Compound & Space group & Method & Result \\
\hline
Co4NiRhIr2 & P4/mmm, tetragonal & r2SCAN & elastic constant C11 315 GPa; elastic constant C12 174 GPa; elastic constant C13 199 GPa; elastic constant C33 315 GPa; elastic constant C44 147 GPa; elastic constant C66 153 GPa \\
ScPtAu2 & I4/mmm, tetragonal & r2SCAN & R(450 nm) 49 %; R(550 nm) 54 %; R(633 nm) 52 %; R(650 nm) 51 % \\